| crystal | case | theory | remark | Si 2p3/2 binding energy (referenced to the vacuum level of the adsorbate-free surface, calibrated to one measured line) [eV] | ΔEB(Si 2p3/2) relative to the substrate line [eV] |
|---|---|---|---|---|---|
| beta-Si3N4 (0001) (clean surface) | surface Si atom (bonded to 3 N, and to O of the adsorbate; 0.3 Å below the adsorbate-free surface's top heavy atom; Si-N 1.70 to 1.77 Å, Si-adsorbate O 1.69 Å) beside intact adsorbed CoCp(CO)2, coverage 0.67 per nm² | PBEsol ΔSCF on r2SCAN+rVV10 geometries | its lab check passed, but had no case like this; the surface is metastable, as it has a lower form | 107.79 | 1.06 |